Computed values

We ran rVV10 on bcc Ar and found that its structural energy difference ΔE relative to the fcc phase is 5.11 meV per atom.
When BaScPd2Sb2 [P-3m1] is calculated with MS-PBEl, the DOS within ~0.2 eV of E<sub>F</sub> is 0.376 states/eV per atom.